DFT results

Crystal, Symmetry, Theory, RPA formation energy per N atom [eV]
tetragonal NbLiN₂, I4₁/amd, derived from the RPA on formation and cohesion (on PBEsol's orbitals), -1.88
orthorhombic VMg₂N₃, Cmc2₁, derived from the RPA on formation and cohesion (on PBEsol's orbitals), -1.93
tetragonal Cu₂SrLi₂N₂, I4₁/amd, derived from the RPA on formation and cohesion (on PBEsol's orbitals), -1.34
tetragonal VLiN₂, P4₁2₁2, derived from the RPA on formation and cohesion (on PBEsol's orbitals), -1.48